First-principles data

compound, space group, system, functional, remark, workfunction [eV], experimental value
SnBi, -, "(001) film, about 10 Å thick, with Zn for the outermost Sn", PBE+D3(BJ), -, 3.95, -
CoAl, C2/m, "(001) surface, 11.6 Å film", r²SCAN, doubtful, 4.47, -
Ra, Im-3m, "(110) surface, 17.9 Å film", r²SCAN+SOC, -, 2.34, -
ZnO, -, "slab model of the (100) surface, ~11 Å thick, outermost Zn replaced by Cu", r²SCAN, "doubtful: a missing or small moment may come from starting with too little spin, or none", 5.75, -
AlCu, R-3m, "(10-10) surface, 4.8 Å film", PBE, -, 4.39, -
Ru2N, "R-3m, no. 166", "(11-20)-oriented surface, 5.5 Å thick layer", r²SCAN, -, 5.63, -
Li2PtGa, "F-43m, no. 216", "(110)-oriented surface, 4.2 Å thick layer", PBE, -, 3.45, -
NbSiAs, "P4/nmm, no. 129", "(100)-oriented surface, 7.0 Å thick layer", r²SCAN, -, 4.48, -
AgCu, P4/nmm, "(110) surface, 7.9 Å film", r²SCAN, "doubtful: the k-mesh, or the interpolation on it, may be too coarse", 4.35, -
4H-Ag, -, "(10-10)-oriented surface, 10.2 Å thick layer", PBEsol, -, 4.45, Ag (Fm-3m): work function = 4.64 eV
VFeSb, "F-43m, no. 216", "(110)-oriented surface, 6.1 Å thick layer", PBE, doubtful, 4.48, -
Ru2GeSi, "P21, no. 4", "(100)-oriented surface, 9.5 Å thick layer", r²SCAN, -, 4.62, -
HfN, P63/mmc, "(10-10) surface, 5.4 Å film", PBEsol, -, 3.85, HfN (Fm-3m): work function = 3.7 eV
Hf2Te3S3, -, sheet, WC, doubtful, 4.70, -
YPbPS, P4/mmm, "(110) surface, 11.6 Å film", rev-vdW-DF2, doubtful, 3.49, -
Ta2NbN3, Amm2, "(010) surface, 4.4 Å film", PBE, -, 4.10, -